Simulation summary

Task: estimate the PBE+D3(BJ) result for a neutral vacant selenium site (Va_Se) (next to 3 W) in WVS2Se2 (space group #156) (24-atom cell).
Answer: mean outward shift of the defect site's first shell of neighbours -0.059 Å and largest shift of a host atom 0.076 Å

Q: What does PBEsol give for a neutral Al vacancy (next to 2 Ag and 10 Al) in AgAl3 (space group Cmmm) (32-atom cell)?
A: The mean outward shift of the defect site's first shell of neighbours is -0.046 Å and the largest shift of a host atom is 0.051 Å.

Q: What does PBE+D3(BJ) give for a neutral vacant sulfur site (Va_S) (site 2 of 3) in Ta2PdS6 (space group #12) (27-atom cell)?
A: The mean outward shift of the defect site's first shell of neighbours is 0.079 Å and the largest shift of a host atom is 0.169 Å.

Task: estimate the PBEsol result for a neutral vacant cesium site (Va_Cs) in Cs2Rb (space group #69) (27-atom cell).
Answer: mean outward shift of the defect site's first shell of neighbours -0.065 Å and largest shift of a host atom 0.153 Å

Q: What does LDA give for a neutral silicon-on-zirconium antisite (Si_Zr) in ZrSiO4 (zirconium orthosilicate) (space group #141) (36-atom cell)?
A: The mean outward shift of the defect site's first shell of neighbours is -0.054 Å and the largest shift of a host atom is 0.456 Å.

Q: What does PBE give for a neutral zinc-on-indium antisite (Zn_In) in CdZnIn4O8 (space group #216) (28-atom cell)?
A: The mean outward shift of the defect site's first shell of neighbours is -0.054 Å and the largest shift of a host atom is 0.091 Å.

Q: What does LDA give for a neutral vacant germanium site (Va_Ge) in GeSi2N4 (space group #11) (28-atom cell)?
A: The mean outward shift of the defect site's first shell of neighbours is 0.081 Å and the largest shift of a host atom is 0.148 Å.

Task: estimate the PBEsol result for a neutral P-on-Sb antisite in In2PSb (space group P-4m2) (32-atom cell).
Answer: mean outward shift of the defect site's first shell of neighbours -0.195 Å and largest shift of a host atom 0.196 Å

Task: estimate the PBEsol result for a neutral Mg-on-Cd antisite in MgCdSSe (space group Pmm2) (32-atom cell).
Answer: mean outward shift of the defect site's first shell of neighbours -0.062 Å and largest shift of a host atom 0.067 Å

Task: estimate the r2SCAN result for a neutral H vacancy (12-fold site) in Sr2H3I (space group P-3m1) (24-atom cell).
Answer: mean outward shift of the defect site's first shell of neighbours -0.007 Å and largest shift of a host atom 0.049 Å

Q: What does r2SCAN give for a neutral vacant selenium site (Va_Se) in NaCuSe (space group #129) (24-atom cell)?
A: The mean outward shift of the defect site's first shell of neighbours is -0.386 Å and the largest shift of a host atom is 1.167 Å.

Task: estimate the PBEsol result for a neutral S-on-Cu antisite (next to 2 O) in Cu8O3S (space group P-42m) (24-atom cell).
Answer: mean outward shift of the defect site's first shell of neighbours 0.144 Å and largest shift of a host atom 0.800 Å

Task: estimate the PBEsol result for a neutral vacant silicon site (Va_Si) (5-fold site) in SrAuSi3 (space group #107) (under +0.75% of biaxial strain in the (001) plane (on the ordered crystal's own axes), 25-atom cell).
Answer: mean outward shift of the defect site's first shell of neighbours -0.234 Å and largest shift of a host atom 0.360 Å

Q: What does PBEsol give for a neutral vacant nitrogen site (Va_N) (site 1 of 3) in Ga2Al2N3As (space group #6) (32-atom cell)?
A: The mean outward shift of the defect site's first shell of neighbours is -0.099 Å and the largest shift of a host atom is 1.350 Å.

Q: What does PBE give for a neutral Sb-on-In antisite (next to 1 As and 3 Sb) in In3Al2As2Sb3 (space group Cm) (30-atom cell)?
A: The mean outward shift of the defect site's first shell of neighbours is 0.128 Å and the largest shift of a host atom is 0.309 Å.

Task: estimate the r2SCAN+D3(BJ) result for a neutral vacant tungsten site (Va_W) (site 3 of 4) in W4S7Te (space group #156) (36-atom cell).
Answer: mean outward shift of the defect site's first shell of neighbours 0.069 Å and largest shift of a host atom 0.115 Å

Task: estimate the PBE+D3(BJ) result for a neutral vacant sulfur site (Va_S) (site 2 of 8) in MoReSn2S8 (space group #156) (36-atom cell).
Answer: mean outward shift of the defect site's first shell of neighbours -0.101 Å and largest shift of a host atom 0.163 Å

Q: What does LDA give for a neutral cobalt-on-tantalum antisite (Co_Ta) in TaWCo3Cu (space group #160) (24-atom cell)?
A: The mean outward shift of the defect site's first shell of neighbours is -0.049 Å and the largest shift of a host atom is 0.280 Å.

Task: estimate the PBEsol result for a neutral Al vacancy (next to 2 Al, 2 Ga and 8 Ti) in Ti4GaAl3 (space group Cmmm) (32-atom cell).
Answer: mean outward shift of the defect site's first shell of neighbours -0.016 Å and largest shift of a host atom 0.031 Å

Q: What does PBEsol give for a neutral vacant potassium site (Va_K) in KLaO2 (space group #166) (28-atom cell)?
A: The mean outward shift of the defect site's first shell of neighbours is 0.121 Å and the largest shift of a host atom is 0.129 Å.

Task: estimate the PBE result for a neutral vacant nitrogen site (Va_N) (next to 2 Al and 2 Ga) in Ga2AlN3 (space group #119) (30-atom cell).
Answer: mean outward shift of the defect site's first shell of neighbours -0.029 Å and largest shift of a host atom 0.108 Å

Q: What does PBE give for a neutral vacant sulfur site (Va_S) (site 2 of 5) in Cd4HgS5 (space group #8) (30-atom cell)?
A: The mean outward shift of the defect site's first shell of neighbours is -0.070 Å and the largest shift of a host atom is 1.469 Å.

Q: What does PBEsol give for a neutral vacant gallium site (Va_Ga) in GaP (gallium(III) phosphide) (32-atom cell)?
A: The mean outward shift of the defect site's first shell of neighbours is -0.153 Å and the largest shift of a host atom is 0.153 Å.

Q: What does PBEsol give for a neutral vacant antimony site (Va_Sb) (site 2 of 6) in In3GaAl2Sb6 (space group #8) (36-atom cell)?
A: The mean outward shift of the defect site's first shell of neighbours is -0.717 Å and the largest shift of a host atom is 2.873 Å.